DFT results

## chalcopyrite CuAlTe2
HSE results
calculated E_g (direct): 2.21 eV
calculated fundamental gap including spin–orbit effects: 2.00 eV
experiment: band gap = 2.06 eV